First-principles data

formula; symmetry; method; result
YSc3S6; P21/m; Boltzmann equation in r²SCAN+rVV10; "fractional contribution of intermode tunnelling to κph at room temperature from the phonon Boltzmann equation in r2SCAN 9.55 %; lattice thermal conductivity anisotropy ratio κ_max/κ_min at room temperature (BTE, r2SCAN) 2.41; minimum over directions of the lattice thermal conductivity κl at room temperature from r2SCAN Boltzmann transport 2.28 W m⁻¹ K⁻¹; average frequency-normalised phonon linewidth at room temperature (Boltzmann transport, r2SCAN) 1.39 %; orientation-averaged phonon thermal conductivity at room temperature from r²SCAN Boltzmann transport calculations 3.76 W m⁻¹ K⁻¹"
Sc4GeS2; Pnma; r²SCAN; "hyperbolic bandwidth 0.00 eV; C*ab 6; lightness L* 68; a* -2; b* value -5; minimum plasma energy over polarizations 1.11 eV"
GdBaCl5; C2/c; r²SCAN+rVV10; bulk modulus K 45 GPa
α-Ni2P2O7; P2_1/c; r²SCAN+U; "modulus of rigidity 67 GPa; Young modulus 172 GPa"